First-principles data

Task: estimate the HSE06 result for a P_O center in paratellurite (TeO2) (remark: the host's gap may be too narrow; not checked against measurements).
Answer: transition level above valence band (+4/+2) 2.23 eV and transition level below conduction band (+4/+2) 1.98 eV

Task: estimate the LAK on r2SCAN geometries result for an In atom (with a share of the trapped electrons; neighbours O at 2.11, 2.11, 2.14 and 2.33 Å; nearest metal In at 3.01 Å; 2.08 Å from the defect) at an O vacancy (charge 0; the missing O was bonded to 4 In; nearest metals In at 1.9 Å, In at 2.1 Å, In at 2.3 Å, In at 2.3 Å and In at 3.4 Å) in amorphous In-Ga-Zn oxide (In:Ga:Zn = 10:1:1) (remark: such values missed their lab check, which had only other elements; a learned potential made the glass).
Answer: quadrupole coupling C_Q of ¹¹⁵In 198 MHz and field-gradient asymmetry η 0.29

Q: What does HISS give for N on O's site near the interface of amorphous HfO2 on amorphous InGaZn4O7 (6.7 Å into the amorphous InGaZn4O7 from interface 1) (remark: one site in one model; includes a wider rearrangement of the stack; the same calculation in HSE06 missed its lab check)?
A: The transition level above valence band of amorphous InGaZn4O7 (+3/+2) is 1.73 eV, the transition level above valence band of amorphous InGaZn4O7 (+2/+1) is 2.18 eV, the transition level above valence band of amorphous InGaZn4O7 (+2/0) is 2.17 eV and the transition level above valence band of amorphous InGaZn4O7 (+1/-1) is 2.15 eV.

Task: estimate the r2SCAN+rVV10//rev-vdW-DF2 result for the decomposition step of surface-bound cyclic CH2CH2CH2CHCH to cyclic CH2CH2CHCHCH plus adsorbed H on Rh(211) (remark: not checked against measurements; the slab's lower magnetic state isn't used).
Answer: reaction energy (each species adsorbed separately) -0.44 eV